DFT results

Nb$_4$N$_5$ in I4/m / LDA (VWN) / mean density of states in a window of roughly ±0.4 eV centred on E$_F$ 0.244 states/eV per atom